formula  symmetry  case  theory  result
ZnInGaO4  R3m  ordered model, (3 Ga + 1 Zn)-coordinated O site  DFT (r2SCAN)  distance from O to Ga (the 3 nearest Ga) 1.92 Å; stretching force constant between O and Ga (the 3 nearest Ga) 7.7 eV/Å²; distance from O to Zn (the nearest Zn) 2.52 Å; stretching force constant between O and Zn (the nearest Zn) -0.7 eV/Å²
zinc-blende GaAs  F-43m  O on As's site, charge +1  DFT (PBEsol)  distance from O to Ga (the 3 nearest Ga) 2.03 Å; stretching force constant between O and Ga (the 3 nearest Ga) 3.9 eV/Å²; distance from O to Ga (the 4th nearest Ga) 3.40 Å; stretching force constant between O and Ga (the 4th nearest Ga) -0.6 eV/Å²